{"compound": "amorphous In-Ga-Zn oxide (In:Ga:Zn = 2:1:3)", "system": "H atom (neighbours Zn at 1.65 Å (which has 4 O), Zn at 1.68 Å (3 O); nearest O at 2.50 and 2.60 Å) at an O vacancy holding one H (charge -1; as H on metal; the missing O was bonded to 1 In and 3 Zn; nearest metals In at 1.6 Å, Zn at 2.0 Å, Zn at 2.0 Å, Zn at 2.2 Å and Zn at 3.1 Å)", "method": "DFT (r2SCAN)", "remark": "such values missed their lab check, which had only other elements; a learned potential made the glass; it may ionize in a larger cell; metals trap two of the electrons, and in HSE06 such forms are almost never as stable as charge +1; the sign means little, as η is near 1", "C_Q(²H) [MHz]": 0.045, "asymmetry parameter of the nuclear quadrupole interaction": 0.96}
{"compound": "bare α-quartz SiO₂(0001) closed by siloxane bridges", "system": "etch step (*O)2SiF2 + HF(g) → (*O)SiF3 + *OH (HF breaking the Si-O back bond; once the site has reacted with 2 HF), 1.44 nm² surface cell", "method": "HSE06-D3(BJ)//r2SCAN+rVV10 with a CCSD(T) cluster correction", "remark": "not checked against measurements", "adsorption energy E_ads before reaction (negative = exothermic) [eV]": -0.21, "reaction energy ΔE_r (product relative to isolated reactants) [eV]": -0.24}